With HSE06, we obtain for RhMo2V3 (P4/mmm, tetragonal) (remark: doubtful: it includes the strain energy of another functional's geometry) a ΔEf of -0.27 eV atom⁻¹.
Calculations on a substitutional hafnium impurity at the scandium site (Hf_Sc) in AlGaZnSc (Pmmm, orthorhombic) (1 in 8) with HSE06 yield a density of states within about 0.4 eV of the Fermi energy of 0.249 states/eV per atom.
Calculations on RuTi2 (110) (Cmcm, orthorhombic) (8.9 Å film) with r²SCAN+SOC (remark: doubtful: it includes the strain energy of another functional's geometry) yield a surface energy σ of 2.62 J/m^2.
Calculations on a neutral Nb-on-Cu antisite in NbIrCu4 (F-43m) (24-atom cell, from the pure elements) with MACE-MPA-0 (machine-learned potential) yield a formation enthalpy of 1.51 eV.
With r2SCAN, we obtain for a neutral vacancy on the zirconium sublattice (V_Zr) (15-fold site) in PtTiZr2Si4 (Pm, monoclinic) (32-atom cell) a density of states within about 0.4 eV of the Fermi energy of 0.486 states/eV per atom.
Calculations on the (11-20) surface of AgRu (R-3m) (9.5 Å film) with vdW-DF3-opt1 yield a density of states within about 0.2 eV of the Fermi energy of 1.454 states/eV per atom.
With HSE12s, we obtain for Rh3Ca2P (R-3m, rhombohedral) a density of states within about 0.4 eV of the Fermi energy of 0.356 states/eV per atom.
With PBEsol, we obtain for a neutral Ag vacancy (site 2 of 2) in BaAg2SiSTe3 (P1) (32-atom cell) a mean radial shift ⟨Δr⟩ of the defect's first neighbours (negative if inward) of -0.009 angstrom and a maximum atomic displacement in the host lattice of 0.295 angstrom.